DFT results

| formula | space group | system | functional | remark | formation energy [eV] |
|---|---|---|---|---|---|
| In2Ba7Se6F8 | C2/m, no. 12 | neutral v_Se, site 4i at 0.24 0 0.85, Se-rich | DFT (r2SCAN) | - | 1.91 |
| sphalerite ZnTe | - | neutral v_Zn, Zn-rich | r2SCAN+rVV10 | - | 2.51 |
| In2CuBa | Cmcm, no. 63 | neutral v_In, In-rich | DFT (r2SCAN) | - | 1.47 |
| Al4SiO8 | C2/m, no. 12 | neutral v_O, site 4i at 0.44 0 0.07, O-rich | DFT (r2SCAN) | - | 6.61 |
| Ca3Si2O7 | P21/c, no. 14 | neutral v_O, site 4e at 0.21 0.65 0.2, O-rich | DFT (r2SCAN) | - | 5.78 |
| SnEuP | P4/nmm, no. 129 | neutral v_P, P-rich | r2SCAN+rVV10 | - | 1.81 |
| Zn3CdO4 | P3m1, no. 156 | neutral v_Cd, Cd-rich | DFT (r2SCAN) | - | 4.61 |
| SnHgCu2Te3S | Cm, no. 8 | neutral v_S, S-rich | r2SCAN+rVV10 | - | 1.88 |
| CoBa2B6O12 | R-3, no. 148 | neutral v_B, B-rich | r2SCAN+U | - | 8.67 |
| Pd2SrP4 | Fddd, no. 70 | neutral v_Sr, Sr-rich | DFT (r2SCAN) | - | 3.86 |
| Gd2GeO5 | P21/c | neutral Gd vacancy, site 4e at 0.03 0.13 0.23, Gd-rich | DFT (r2SCAN) | - | 13.11 |
| Be5Te3Se2 | I-4m2 | neutral Se vacancy, Se-rich | DFT (r2SCAN) | - | 5.41 |
| carlfriesite (CaTe3O8) | - | neutral v_Te, site 8f at 0.22 0.09 0.86, Te-rich | DFT (r2SCAN) | - | 6.64 |
| 1T-VLiS2 | - | neutral Va_S, S-rich | DFT (r2SCAN) | - | 2.46 |
| pyrochlore V2Y2O7 | - | neutral Va_Y, Y-rich | r2SCAN+U | - | 8.26 |
| MgSrGe | Pnma, no. 62 | neutral v_Sr, Sr-rich | DFT (r2SCAN) | - | 2.30 |
| YSeO4F | C2/m, no. 12 | neutral v_Y, Y-rich | DFT (r2SCAN) | - | 17.55 |
| Ti3Mg2O8 | P63mc, no. 186 | neutral v_Mg, site 2b at 1/3 2/3 0, Mg-rich | DFT (r2SCAN) | - | 9.61 |
| monoclinic Ag2CO3 | - | neutral v_C, C-rich | DFT (r2SCAN) | - | 6.45 |
| orthorhombic perovskite TiBaO3 | - | neutral v_Ba, Ba-rich | DFT (r2SCAN) | - | 9.65 |
| Al2CoFe | P4/mmm, no. 123 | neutral v_Al, Al-rich | DFT (r2SCAN) | ends as Fe on Al's site beside a vacancy of Fe | 1.79 |
| InPdSr | Pnma, no. 62 | neutral v_Sr, Sr-rich | DFT (r2SCAN) | - | 2.56 |
| LiZn(CO3)(OH) | Pmn21 | neutral C vacancy, C-rich | DFT (r2SCAN) | - | 6.96 |
| C14 Laves phase Re2Tm | - | neutral v_Tm, Tm-rich | DFT (r2SCAN) | - | 4.73 |